The reaction CH2* → CH* + H* (decomposition of an adsorbed fragment; the group's H moves to a surface Si atom that is bonded to its site) bridging neighbouring atoms of two dimers in one row (Si and Si) on otherwise clean Si(001)-2×1 (2.36 nm² cell) was studied in HSE06-D3(BJ)//r2SCAN+rVV10 (remark: not checked against measurements; a state with two lone dangling bonds may have a lower, spin-polarized form), where its reaction energy equals 0.99 eV.